First-principles data

Calculations on LaAgO2 (R-3m) (+2% uniaxial strain along [0001]) with PET-OMAD-S (machine-learned potential) yield a softest optical mode frequency at q = 0 (negative if unstable) of 72.41 cm-1.
With DFT (PBEsol), we obtain for InGa2As3 (indium gallium arsenide) (Imm2) ((010)-plane biaxial strain: +1%) a softest optical mode frequency at q = 0 (negative if unstable) of 58.51 cm-1.
With DFT (PBE), we obtain for AlInPAs (P3m1) (+3% strain applied along the [11-20] axis) a softest optical mode frequency at q = 0 (negative if unstable) of 67.12 cm-1.
With EAM (force field), we obtain for the Ta-W compound TaW2 (Fmmm) (+1.5% equibiaxial strain in (001), other strain components zero) a softest optical mode frequency at q = 0 (negative if unstable) of 86.91 cm-1.
Calculations on Ta2O5 (Pmmn) (+2.25% biaxial strain in the (001) plane) with DFT (PBEsol) yield a softest optical mode frequency at q = 0 (negative if unstable) of -99.71 cm-1.
With MACE-MPA-0 (machine-learned potential), we obtain for SrPbRu2O6 (strontium lead ruthenium oxide) (I-42m) a softest optical mode frequency at q = 0 (negative if unstable) of -86.41 cm-1.
Calculations on Rb2PbSnI6 (P4/mmm) (on the lattice of Cs2PbSnI6) with PET-MAD-S 1.6 (machine-learned potential) yield a softest optical mode frequency at q = 0 (negative if unstable) of -30.82 cm-1.
With PET-OMat-S (machine-learned potential), we obtain for GeSi3 (P2_1/m) a softest optical mode frequency at q = 0 (negative if unstable) of 72.39 cm-1.
Calculations on PbSi2 (lead silicide) (I-4m2) with MACE-MPA-0 (machine-learned potential) yield a softest optical mode frequency at q = 0 (negative if unstable) of 48.92 cm-1.
With DFT (PBEsol), we obtain for a 2D form of SnTe2 (tin ditelluride) a softest optical mode frequency at q = 0 (negative if unstable) of 73.44 cm-1.
With EAM (force field), we obtain for the Fe-Pt-Ni compound Fe8PtNi3 (P-3m1) a softest optical mode frequency at q = 0 (negative if unstable) of 24.33 cm-1.
Calculations on fcc lanthanum trihydride (uniaxial [110] strain of +1%, laterally clamped) with MACE-MPA-0 (machine-learned potential) yield a softest optical mode frequency at q = 0 (negative if unstable) of 352.5 cm-1.
Calculations on the Ru-Cu compound Ru7Cu (P4/mmm) with PET-OMat-S (machine-learned potential) yield a softest optical mode frequency at q = 0 (negative if unstable) of -210.6 cm-1.
With PBE+D3(BJ), we obtain for InGaS2 (indium gallium sulfide) (P-3m1) (same cell size and shape as InGaSe2) a softest optical mode frequency at q = 0 (negative if unstable) of 14.49 cm-1.
With MACE-MPA-0 (machine-learned potential), we obtain for SnZr3Ge4 (tin zirconium germanide) (P-43m) a softest optical mode frequency at q = 0 (negative if unstable) of 28.93 cm-1.
Calculations on V4GeSi7 (C2) with PET-OMat-S (machine-learned potential) yield a softest optical mode frequency at q = 0 (negative if unstable) of 132.6 cm-1.
Calculations on InGa3S4 (indium gallium sulfide) (P3m1) with PBE+D3(BJ) yield a softest optical mode frequency at q = 0 (negative if unstable) of 23.51 cm-1.
Calculations on In3Ga (Cmmm) with PET-OMat-S (machine-learned potential) yield a softest optical mode frequency at q = 0 (negative if unstable) of 27.79 cm-1.
Calculations on Cs3MgCl5 (cesium magnesium chloride) (I4/mcm) with SevenNet-l3i5+D3(BJ) (machine-learned potential) yield a softest optical mode frequency at q = 0 (negative if unstable) of 28.12 cm-1.
Calculations on CSiO4 (F-43m) with AM05 yield a softest optical mode frequency at q = 0 (negative if unstable) of -219.9 cm-1.
With PET-OMat-S (machine-learned potential), we obtain for Ta2NbVO10 (Pm) a softest optical mode frequency at q = 0 (negative if unstable) of -74.81 cm-1.
Calculations on In2Ga3P5 (indium gallium phosphide) (C2) with GFN1-xTB (tight binding) yield a softest optical mode frequency at q = 0 (negative if unstable) of 79.72 cm-1.
Calculations on GaInPAs (R3m) ((0001)-plane biaxial strain: +0.75%) with DFT (PBE) yield a softest optical mode frequency at q = 0 (negative if unstable) of 55.70 cm-1.
Calculations on zinc-blende ZnSe (F-43m) ((001)-plane biaxial strain: -1%) with DFT (PBEsol) yield a softest optical mode frequency at q = 0 (negative if unstable) of 211.6 cm-1.